First-principles data

| compound | case | functional | remark | average cation Bader charge in cation layer 1 [e] | average cation Bader charge in cation layer 2 [e] | average cation Bader charge in cation layer 3 [e] | average cation Bader charge in cation layer 4 [e] | average cation Bader charge in cation layer 5 [e] | average cation Bader charge in cation layer 6 [e] |
|---|---|---|---|---|---|---|---|---|---|
| a shorted capacitor of polar (Pca21) Hf0.5Zr0.5O2 (001) between O-ended RuO2(100) electrodes | 8 cation planes thick, ordered alloy, rutile RuO2 strained to fit the film, abrupt single-domain model, polarization counted from cubic fluorite, with 1/2 O added for each outermost cation at its top interface, polarized toward the top interface, planes counted from the interface that the polarization points away from | r2SCAN+rVV10 | not checked against measurements | 2.66 | 2.67 | 2.67 | 2.67 | 2.67 | 2.67 |
| CoAl(110)/wz-AlN(0001)/CoAl(110) stack in short circuit | 8 cation planes thick, CsCl-type CoAl strained to fit the film, abrupt single-domain model, polarized from bottom to top, with one N vacancy in the outermost layer at the top interface, one per 42 Å², neutral cell, planes counted from the interface that the polarization points away from | r2SCAN+rVV10 | not checked against measurements | 2.39 | 2.40 | 2.40 | 2.40 | 2.40 | 2.40 |
| a shorted capacitor of polar (Pca21) Hf0.5Zr0.5O2 (111) between Pt(111) electrodes | 6 cation planes thick, ordered alloy, fcc Pt strained to fit the film, abrupt single-domain model, polarization counted from cubic fluorite, polarized from bottom to top, with one O vacancy just under cation plane 3 from the bottom (by its place in the cubic fluorite), on a site that is threefold in the bulk, one per 45 Å², neutral cell, planes counted from the interface that the polarization points away from | r2SCAN+rVV10 | not checked against measurements; an electrode reconstructed; the defect may be spread over several sites | 2.56 | 2.67 | 2.67 | 2.68 | 2.67 | 2.58 |
| a shorted capacitor of polar (Pca21) Hf0.5Zr0.5O2 (001) between N-ended TiN(111) electrodes | 8 cation planes thick, ordered alloy, rock-salt TiN strained to fit the film, abrupt single-domain model, polarization counted from cubic fluorite, with 1/2 H added for each outermost cation at its top interface, polarized toward the top interface, planes counted from the interface that the polarization points away from | r2SCAN+rVV10 | not checked against measurements; an electrode reconstructed | 2.62 | 2.67 | 2.67 | 2.67 | 2.67 | 2.67 |
| T-phase (P4mm) PbZr₀.₅Ti₀.₅O₃ (001) layer between two grounded Cr (001) contacts | 16 cation planes thick, ending in (Zr,Ti)O2 below and PbO above, ordered alloy, bcc Cr strained to fit the film, abrupt single-domain model, polarized away from the top interface, planes counted from the interface that the polarization points away from | r2SCAN+rVV10 | not checked against measurements | 1.21 | 2.44 | 1.39 | 2.45 | 1.40 | 2.46 |
| (111)-oriented polar orthorhombic ZrO₂ (space group Pca2_1) between short-circuited (0001)-oriented ruthenium electrodes | 6 cation planes thick, hcp Ru strained to fit the film, abrupt single-domain model, polarization counted from cubic fluorite, with 1/2 N added for each outermost cation at its top interface, polarized toward the top interface, planes counted from the interface that the polarization points away from | r2SCAN+rVV10 | not checked against measurements | 2.58 | 2.68 | 2.68 | 2.68 | 2.68 | 2.58 |
| (001)-oriented polar orthorhombic Hf₀.₅Zr₀.₅O₂ (space group Pca2_1) between short-circuited (110)-oriented tungsten electrodes | 8 cation layers thick, ordered cation sublattice, bcc W matched to the film's in-plane cell, single-domain model with abrupt interfaces, polarization taken relative to cubic fluorite, polarization pointing upward, one added H between cation layers 6 and 7 from the bottom, 1 H per 79 Å², neutral supercell, layer indices from the interface at the tail of P | r2SCAN+rVV10 | not checked against measurements | 2.44 | 2.67 | 2.67 | 2.67 | 2.67 | 2.67 |
| RhAl(110)/wz-AlN(0001)/RhAl(110) stack in short circuit | 8 cation planes thick, CsCl-type RhAl strained to fit the film, abrupt single-domain model, polarized from bottom to top, with one N vacancy in the outermost layer at the bottom interface, one per 83 Å², neutral cell, planes counted from the interface that the polarization points away from | r2SCAN+rVV10 | not checked against measurements; the electrode is strained by up to 6.4%; an electrode reconstructed | 2.34 | 2.40 | 2.40 | 2.40 | 2.40 | 2.40 |
| shorted capacitor of polar (Pca21) Hf0.5Zr0.5O2 (001) on Ti-ended TiN(111) and under Ir(111) | 8 cation planes thick, ordered alloy, rock-salt TiN and fcc Ir strained to fit the film, abrupt single-domain model, polarization counted from cubic fluorite, polarized away from the top interface, planes counted from the interface that the polarization points away from | r2SCAN+rVV10 | not checked against measurements; the top electrode is strained by up to 6.9%; the film became distorted at an interface | 2.59 | 2.67 | 2.67 | 2.67 | 2.67 | 2.65 |
| (001)-oriented polar orthorhombic ZrO₂ (space group Pca2_1) between short-circuited (110)-oriented molybdenum electrodes | 8 cation planes thick, bcc Mo strained to fit the film, abrupt single-domain model, polarization counted from cubic fluorite, polarized from bottom to top, with one O moved from the film's outermost layer into the electrode at the top interface, one per 80 Å², neutral cell, planes counted from the interface that the polarization points away from | r2SCAN+rVV10 | not checked against measurements | 2.45 | 2.68 | 2.68 | 2.68 | 2.68 | 2.68 |
| (0001)-oriented wurtzite Al₀.₆₇Sc₀.₃₃N between shorted (111)-oriented platinum electrodes | 8 cation planes thick, ordered alloy with zigzag chains of the rarer cation, fcc Pt strained to fit the film, abrupt single-domain model, polarized from bottom to top, with one added H atom in the layer of cation plane 3 from the bottom, one per 55 Å², neutral cell, planes counted from the interface that the polarization points away from | r2SCAN+rVV10 | not checked against measurements | 2.23 | 2.23 | 2.23 | 2.23 | 2.23 | 2.23 |
| (001)-oriented polar orthorhombic ZrO₂ (space group Pca2_1) between short-circuited (110)-oriented tungsten electrodes | 8 cation planes thick, bcc W strained to fit the film, abrupt single-domain model, polarization counted from cubic fluorite, with 1/2 N added for each outermost cation at its top interface, polarized toward the top interface, planes counted from the interface that the polarization points away from | r2SCAN+rVV10 | not checked against measurements | 2.45 | 2.68 | 2.68 | 2.68 | 2.68 | 2.68 |
| a shorted capacitor of polar (Pca21) Hf0.5Zr0.5O2 (001) between Ta-ended TaN(111) electrodes | 8 cation planes thick, ordered alloy, rock-salt TaN strained to fit the film, abrupt single-domain model, polarization counted from cubic fluorite, with 1/2 O added for each outermost cation at its top interface, polarized away from the top interface, planes counted from the interface that the polarization points away from | r2SCAN+rVV10 | not checked against measurements; an electrode reconstructed | 2.48 | 2.66 | 2.67 | 2.67 | 2.67 | 2.67 |
| (111)-oriented polar orthorhombic Hf₀.₅Zr₀.₅O₂ (space group Pca2_1) between short-circuited (0001)-oriented ruthenium electrodes | 6 cation planes thick, ordered alloy, hcp Ru strained to fit the film, abrupt single-domain model, polarization counted from cubic fluorite, with Mg in place of all the outermost cations and 1 O removed for each outermost cation at its top interface, polarized toward the top interface, planes counted from the interface that the polarization points away from | r2SCAN+rVV10 | not checked against measurements | 2.58 | 2.68 | 2.68 | 2.67 | 2.65 | 1.70 |